Calculated properties

DFT-r2SCAN gives Ti4Nb2In (space group C2/m) a Vzz at the Nb nucleus of -0.15 ×10²¹ V/m², a niobium electric field gradient (EFG) asymmetry parameter of 0.16, an absolute value of eQV_zz/h at the niobium nucleus of 1.12 MHz, a highest Nb NQR frequency of 0.187 MHz, a Vzz at the In nucleus of 11.9 ×10²¹ V/m² and an indium electric field gradient (EFG) asymmetry parameter of 0.26.
DFT-r2SCAN gives YSc2Au6 (space group C2/m) a Vzz at the Y nucleus of -2.23 ×10²¹ V/m², an yttrium electric field gradient (EFG) asymmetry parameter of 0.89, a Vzz at the Sc nucleus of -0.81 ×10²¹ V/m², a scandium electric field gradient (EFG) asymmetry parameter of 0.16, an absolute value of eQV_zz/h at the scandium nucleus of 4.32 MHz and a highest Sc NQR frequency of 0.923 MHz.
DFT-r2SCAN predicts that Y2Zr3Si4 (space group P21/c) has a Vzz at the Y nucleus of 4.16 ×10²¹ V/m² and an yttrium electric field gradient (EFG) asymmetry parameter of 0.50.
r2SCAN+rVV10 gives SrYAuTe₂S (space group Cmcm, no. 63) a Vzz at the Sr nucleus of -0.83 ×10²¹ V/m², a strontium electric field gradient (EFG) asymmetry parameter of 0.79, an absolute value of eQV_zz/h at the strontium nucleus of 6.09 MHz, a highest Sr NQR frequency of 0.961 MHz, a Vzz at the Y nucleus of -1.86 ×10²¹ V/m² and an yttrium electric field gradient (EFG) asymmetry parameter of 0.41.
r2SCAN+rVV10 gives InTaCl₆ (space group R3̄m, no. 166) a Vzz at the In nucleus of -1.19 ×10²¹ V/m², an indium electric field gradient (EFG) asymmetry parameter of 0.01, an absolute value of eQV_zz/h at the indium nucleus of 22.2 MHz, a highest In NQR frequency of 3.70 MHz, a Vzz at the Ta nucleus of -1.09 ×10²¹ V/m² and a tantalum electric field gradient (EFG) asymmetry parameter of 0.01.
DFT-r2SCAN gives LiMgGa₄ (space group P6̄m2, no. 187) a Vzz at the Li nucleus of 0.03 ×10²¹ V/m², a Vzz at the Mg nucleus of 0.39 ×10²¹ V/m², a magnesium electric field gradient (EFG) asymmetry parameter of 0.00, an absolute value of eQV_zz/h at the magnesium nucleus of 1.87 MHz and a highest Mg NQR frequency of 0.561 MHz.
r2SCAN+rVV10 gives NbMoTe4 (space group Pm) a Vzz at the Nb nucleus of -7.14 ×10²¹ V/m², a niobium electric field gradient (EFG) asymmetry parameter of 0.26, an absolute value of eQV_zz/h at the niobium nucleus of 55.2 MHz, a highest Nb NQR frequency of 9.16 MHz, a Vzz at the Mo nucleus of -6.62 ×10²¹ V/m² and a molybdenum electric field gradient (EFG) asymmetry parameter of 0.13.
DFT-r2SCAN gives Sc2Zn3Ge3 (space group Pmmm) a Vzz at the Sc nucleus of -0.15 ×10²¹ V/m², a scandium electric field gradient (EFG) asymmetry parameter of 0.99, an absolute value of eQV_zz/h at the scandium nucleus of 0.782 MHz and a highest Sc NQR frequency of 0.150 MHz.
DFT-r2SCAN gives BaSrRh2Sn2 (space group P4mm) a Vzz at the Ba nucleus of -4.83 ×10²¹ V/m², a barium electric field gradient (EFG) asymmetry parameter of 0.00, an absolute value of eQV_zz/h at the barium nucleus of 27.5 MHz, a highest Ba NQR frequency of 13.8 MHz, a Vzz at the Sr nucleus of 1.73 ×10²¹ V/m² and a strontium electric field gradient (EFG) asymmetry parameter of 0.00.
DFT-r2SCAN gives CaAl₂SiO₄(OH)₄ (space group I4₁/a, no. 88) a Vzz at the Ca nucleus of -0.128 ×10²¹ V/m², a calcium electric field gradient (EFG) asymmetry parameter of 0.00, an absolute value of eQV_zz/h at the calcium nucleus of 0.126 MHz, a highest Ca NQR frequency of 0.027 MHz, a Vzz at the Al nucleus of -0.79 ×10²¹ V/m² and an aluminum electric field gradient (EFG) asymmetry parameter of 0.31.
r2SCAN+rVV10 predicts that Y₄BiS₂ (space group Cmcm, no. 63) has a Vzz at the Bi nucleus of -33.9 ×10²¹ V/m², a bismuth electric field gradient (EFG) asymmetry parameter of 0.63, an absolute value of eQV_zz/h at the bismuth nucleus of 346 MHz, a highest Bi NQR frequency of 55.8 MHz, a Vzz at the S nucleus of -1.57 ×10²¹ V/m² and a sulfur electric field gradient (EFG) asymmetry parameter of 0.94.
r2SCAN+rVV10 gives Dy₄BIBr₄ (space group C2/m, no. 12) a Vzz at the B nucleus of -0.11 ×10²¹ V/m², a boron electric field gradient (EFG) asymmetry parameter of 0.95, an absolute value of eQV_zz/h at the boron nucleus of 0.111 MHz, a highest B NQR frequency of 0.064 MHz, a Vzz at the I nucleus of -18.2 ×10²¹ V/m² and an iodine electric field gradient (EFG) asymmetry parameter of 0.75.
DFT-r2SCAN gives Al(SeO₄)F (space group C2/c, no. 15) a Vzz at the Al nucleus of -0.74 ×10²¹ V/m², an aluminum electric field gradient (EFG) asymmetry parameter of 0.39, an absolute value of eQV_zz/h at the aluminum nucleus of 2.64 MHz, a highest Al NQR frequency of 0.769 MHz, a Vzz at the Se nucleus of 1.59 ×10²¹ V/m² and a selenium electric field gradient (EFG) asymmetry parameter of 0.65.
r2SCAN+U predicts that ZnTi₂(PO₄)₃ (space group R3̄c, no. 167) has a Vzz at the Zn nucleus of -2.29 ×10²¹ V/m², a zinc electric field gradient (EFG) asymmetry parameter of 0.00, an absolute value of eQV_zz/h at the zinc nucleus of 6.76 MHz, a highest Zn NQR frequency of 2.03 MHz, a Vzz at the Ti nucleus of -4.37 ×10²¹ V/m² and a titanium electric field gradient (EFG) asymmetry parameter of 0.00.
DFT-r2SCAN predicts that Ni₁₅InAl₄ (space group P4/mmm, no. 123) has a Vzz at the In nucleus of 1.68 ×10²¹ V/m², an indium electric field gradient (EFG) asymmetry parameter of 0.00, an absolute value of eQV_zz/h at the indium nucleus of 31.4 MHz and a highest In NQR frequency of 5.24 MHz.
r2SCAN+U gives K₂AcPu₃O₁₂ (space group C2/m, no. 12) a Vzz at the K nucleus of -0.41 ×10²¹ V/m², a potassium electric field gradient (EFG) asymmetry parameter of 0.14, an absolute value of eQV_zz/h at the potassium nucleus of 0.603 MHz, a highest K NQR frequency of 0.303 MHz, a Vzz at the Ac nucleus of -26.7 ×10²¹ V/m² and an actinium electric field gradient (EFG) asymmetry parameter of 0.17.